{"compound": "orthorhombic Mn3B4", "space_group": "Immm", "system": "(010)-plane biaxial strain: -1%", "method": "SevenNet-0 (machine-learned potential)", "E_strain [meV per atom]": 1.632, "mean in-plane stress σ∥ (positive = tensile) [GPa]": -3.265}
{"compound": "orthorhombic LuVPO", "space_group": "Pmma", "system": "(100)-plane biaxial strain: +1%", "method": "MACE-MPA-0+D3(BJ) (machine-learned potential)", "E_strain [meV per atom]": 2.768, "mean in-plane stress σ∥ (positive = tensile) [GPa]": 2.615}
{"compound": "SrV10O15", "space_group": "Cmce", "system": "+2% uniaxial strain along [010]", "method": "r²SCAN", "E_strain [meV per atom]": -47.34}
{"compound": "tetragonal FeCo8", "space_group": "I4/mmm", "system": "+2% axial strain along [100] at fixed cross-section", "method": "EAM (force field)", "E_strain [meV per atom]": 3.629, "axial stress under uniaxial loading (tensile positive) [GPa]": 5.001}
{"compound": "Li3N", "space_group": "P6/mmm", "system": "+1% biaxial strain in the (0001) plane", "method": "LDA", "E_strain [meV per atom]": 1.182, "mean in-plane stress σ∥ (positive = tensile) [GPa]": 1.682}
{"compound": "cubic Lu3ScSb4", "space_group": "Pm-3m", "system": "+1.5% strain applied along the [111] axis", "method": "rMS-RPBEl", "remark": "doubtful", "E_strain [meV per atom]": 1.335}
{"compound": "tetragonal Mg2Mo4NiRh5", "space_group": "I4/mmm", "system": "+2% biaxial strain parallel to (001), zero out-of-plane strain", "method": "PBEsol", "remark": "doubtful", "E_strain [meV per atom]": 16.27}
{"compound": "monoclinic TiMo4Al", "space_group": "C2/m", "system": "-1.5% strain applied along the [001] axis", "method": "PET-OMat-S (machine-learned potential)", "E_strain [meV per atom]": 2.651, "axial stress under uniaxial loading (tensile positive) [GPa]": -3.628}
{"compound": "ErCoC", "space_group": "P42/mmc", "system": "-0.8% uniaxial strain along [100]", "method": "r²SCAN", "remark": "doubtful", "E_strain [meV per atom]": 0.912, "axial stress under uniaxial loading (tensile positive) [GPa]": -2.276}
{"compound": "tetragonal Hf3Ga2", "space_group": "P4/mbm", "system": "(001)-plane biaxial strain: +2%", "method": "PBEsol", "remark": "doubtful", "E_strain [meV per atom]": 2.970}
{"compound": "monoclinic YSc4GaN6", "space_group": "P2/m", "system": "+4.5% strain applied along the [100] axis", "method": "SevenNet-l3i5 (machine-learned potential)", "E_strain [meV per atom]": 19.86, "axial stress under uniaxial loading (tensile positive) [GPa]": 11.53}
{"compound": "rhombohedral MoCo3Si4", "space_group": "R3", "system": "(0001)-plane biaxial strain: -1%", "method": "PET-OMat-S (machine-learned potential)", "E_strain [meV per atom]": 2.279, "mean in-plane stress σ∥ (positive = tensile) [GPa]": -3.052}
{"compound": "monoclinic TiHf2NbO8", "space_group": "Cm", "system": "+2.4% axial strain along [001] at fixed cross-section", "method": "PBEsol", "E_strain [meV per atom]": 6.970, "axial stress under uniaxial loading (tensile positive) [GPa]": 7.431}
{"compound": "cubic KSbF6", "space_group": "Fm-3m", "system": "+1% strain applied along the [001] axis", "method": "LDA", "E_strain [meV per atom]": -0.012, "axial stress under uniaxial loading (tensile positive) [GPa]": 0.550}
{"compound": "orthorhombic Mn5Co6Ge", "space_group": "Immm", "system": "+1% strain applied along the [001] axis", "method": "PET-OMat-S (machine-learned potential)", "E_strain [meV per atom]": 0.873, "axial stress under uniaxial loading (tensile positive) [GPa]": 2.478}
{"compound": "Si", "space_group": "Ia-3", "system": "+3% uniaxial strain along [110]", "method": "TM", "E_strain [meV per atom]": 7.855, "axial stress under uniaxial loading (tensile positive) [GPa]": 4.682}
{"compound": "monoclinic Bi2InS4I", "space_group": "C2/m", "system": "(001)-plane biaxial strain: -1.5%", "method": "PET-MAD-S 1.6 (machine-learned potential)", "E_strain [meV per atom]": 3.088, "mean in-plane stress σ∥ (positive = tensile) [GPa]": -1.228}
{"compound": "rhombohedral Ti3Te4", "space_group": "R-3", "system": "(0001)-plane biaxial strain: +2%", "method": "r²SCAN", "E_strain [meV per atom]": 2.793, "mean in-plane stress σ∥ (positive = tensile) [GPa]": 0.770}
{"compound": "Cs2MoBr5I", "space_group": "I4mm", "system": "-2.25% biaxial strain in the (001) plane", "method": "MACE-MPA-0 (machine-learned potential)", "E_strain [meV per atom]": 2.219, "mean in-plane stress σ∥ (positive = tensile) [GPa]": -0.441}
{"compound": "γ-InSe", "space_group": "R3m", "system": "-2% strain applied along the [1-100] axis", "method": "rev-vdW-DF2", "E_strain [meV per atom]": 1.973, "axial stress under uniaxial loading (tensile positive) [GPa]": -1.048}
{"compound": "α-AgGaO2", "space_group": "R-3m", "system": "+2.25% biaxial strain in the (0001) plane, other dimensions held", "method": "SevenNet-l3i5 (machine-learned potential)", "E_strain [meV per atom]": 10.51, "mean in-plane stress σ∥ (positive = tensile) [GPa]": 5.659}
{"compound": "monoclinic MoPt2Se5Te", "space_group": "Cm", "system": "+0.75% strain applied along the [010] axis", "method": "r2SCAN+rVV10", "E_strain [meV per atom]": 0.446, "axial stress under uniaxial loading (tensile positive) [GPa]": 0.889}
{"compound": "YSc3In2N6", "space_group": "Amm2", "system": "-3.6% biaxial strain in the (001) plane, other dimensions held", "method": "PBEsol", "E_strain [meV per atom]": 50.57, "mean in-plane stress σ∥ (positive = tensile) [GPa]": -20.03}
{"compound": "monoclinic KBrCl6", "space_group": "C2/m", "system": "sheared by +4.5% between the [100] and [010] axes", "method": "r²SCAN", "E_strain [meV per atom]": 0.446, "shearing stress (τ) [GPa]": 0.095}